Formula, Symmetry, Method, Energy of mixing from Cu2HgSnSe3Te and Cu2ZnSnSe3Te in the Cm structure [meV/atom]
monoclinic ordered Cu2Zn0.5Hg0.5SnSe3Te, Cm, r2SCAN meta-GGA, 4.081